Calculated properties

Compound	Space group	Case	Functional	Remark	Result
ordered W0.5Mo0.5Si2	Cmmm	neutral molybdenum-site vacancy, 36-atom cell	DFT (PBEsol)	-	density of states within about 0.4 eV of the Fermi level 0.125 states/eV per atom
Co1 Fe1 Ni2	Cm	-	WC	-	density of states within about 0.4 eV of the Fermi level 1.274 states/eV per atom; spin polarisation near the Fermi level -44.83 %; largest spin moment on one atom 2.292 μB
TiCoSi	P31m	-	DFT (PBEsol)	-	density of states within about 0.4 eV of the Fermi level 0.704 states/eV per atom
Pt2HgSe3	P-3m1	Sb substituting for Hg, 25% Sb	DFT (PBE)	-	density of states within about 0.4 eV of the Fermi level 0.222 states/eV per atom
Al5 W1	P6_322	-	r2SCAN meta-GGA	-	density of states within about 0.4 eV of the Fermi level 0.167 states/eV per atom
Hf2 Se5 Te1 Zr1	P3m1	iodine substituting for tellurium, 1 in 4	rev-vdW-DF2	doubtful	density of states within about 0.4 eV of the Fermi level 0.167 states/eV per atom
ordered Ta0.5Nb0.5As0.5P0.5	Imm2	-	r2SCAN meta-GGA	-	density of states within about 0.4 eV of the Fermi level 0.193 states/eV per atom
Al4 Au1 Cu1	I422	neutral antisite copper on the gold sublattice, 24-atom cell	DFT (PBE)	-	density of states within about 0.4 eV of the Fermi level 0.332 states/eV per atom